monoclinic TlHg<sub>3</sub>Cl<sub>7</sub> (space group C2/m, no. 12) by r2SCAN+rVV10 => electrons per atom (filled shells, Tl 6s) 2.0, band centre from the valence band top (filled shells, Tl 6s) -3.15 eV, electrons per atom (filled shells, Tl 6p) 0.7, electrons per atom (filled shells, Hg 5d) 9.9, band centre from the valence band top (filled shells, Hg 5d) -5.77 eV, electrons per atom (filled shells, Cl 3p) 5.5
rhombohedral AgFeO<sub>3</sub> (space group R-3, no. 148) by r2SCAN+U => electrons per atom (filled shells, Ag 4d) 9.3, band centre from the Fermi level (filled shells, Ag 4d) -3.83 eV, electrons per atom (filled shells, Fe 3d) 5.6, band centre from the Fermi level (filled shells, Fe 3d) -6.09 eV, electrons per atom (filled shells, O 2p) 5.0, band centre from the Fermi level (filled shells, O 2p) -3.43 eV